DFT results

According to r²SCAN, a S-on-N substitution (SN) in trinickel nitride [P6322] (dopant: S, 16.7%) has a DOS near E_F (about ±0.4 eV) of 0.609 states/eV per atom. According to HSE06, Ni3PtSi5 [P3m1] has a DOS near E_F (about ±0.4 eV) of 0.235 states/eV per atom. At the r²SCAN level, Sr2Si3 [Cmcm] shows a DOS near E_F (about ±0.4 eV) of 0.440 states/eV per atom. According to r2SCAN-L, neutral interstitial Zr (Zr_i) in ordered Hf0.5Zr0.5C [P-3m1] (36-atom supercell) has a DOS near E_F (about ±0.4 eV) of 0.210 states/eV per atom.